{"formula": "InAl3N3As", "sg": "R3m", "case": "+0.75% biaxial strain in the (0001) plane", "xc": "DFT-HSE06", "calculated bandgap [eV]": 0.00}
{"formula": "Cu3VS3Se", "sg": "R3m", "case": "-0.75% uniaxial strain along [11-20]", "xc": "B3LYP", "calculated bandgap [eV]": 2.25}
{"formula": "ordered Ga0.75Al0.25As0.5Sb0.5", "sg": "Pmm2", "xc": "DFT-HSE06", "calculated bandgap [eV]": 0.85}
{"formula": "Ba2Zn2OSe2F2", "sg": "I4/mmm", "xc": "DFT (LDA)", "calculated bandgap [eV]": 1.50}
{"formula": "AgZnAsO4", "sg": "I-4", "case": "+1.5% biaxial strain in the (001) plane", "xc": "DFT-HSE06", "calculated bandgap [eV]": 2.84}
{"formula": "TiCuPt", "sg": "P63/mmc", "xc": "OFR2", "calculated bandgap [eV]": 0.00}
{"formula": "LuCuSe2", "sg": "Pnma", "case": "on the lattice of ScCuSe2", "xc": "DFT-HSE06", "calculated bandgap [eV]": 2.02}
{"formula": "h-BN", "sg": "P63/mmc", "case": "+1.2% biaxial strain in the (0001) plane", "xc": "r2SCAN+rVV10", "calculated bandgap [eV]": 4.68, "expt.": "unstrained BN (hexagonal (α-BN), P63/mmc): band gap = 6.0 eV (approximate)"}
{"formula": "HfVW2", "sg": "Cmmm", "case": "on the lattice of NbVW2", "xc": "HSEsol", "calculated bandgap [eV]": 0.00}
{"formula": "Hf3ZrCN3", "sg": "P3m1", "xc": "DFT-r2SCAN", "calculated bandgap [eV]": 0.00}
{"formula": "Ti4ZnInO2", "sg": "P-6m2", "case": "+2.4% biaxial strain in the (10-10) plane", "xc": "WC", "calculated bandgap [eV]": 0.00}
{"formula": "ZnC4H4Se4", "sg": "C2", "xc": "HSE12", "calculated bandgap [eV]": 2.91}